r²SCAN predicts that SrCaHg4 (Cm) (remark: doubtful: the reference from which the result counts may be unsound) has a ΔH_mix relative to CaHg2 (Imma) and SrHg2 (Imma) of 9.567 meV atom⁻¹.

HSE06 predicts that CaCd2Sb2 (P-3m1) (at 2 GPa) has a calculated direct band gap of 0.932 eV.

r²SCAN gives SrPbSe2 (R-3m) (on the lattice of BaPbSe2) a mean nearest-neighbour (NN) spacing of 3.207 Å and a mean distance between the strontium site and the 6 closest atoms of 3.211 Å.

PBEsol predicts that CsBrF2 (Pnnm) (biaxially strained by +1% in the (010) plane) has a volume of 28 Å³/atom.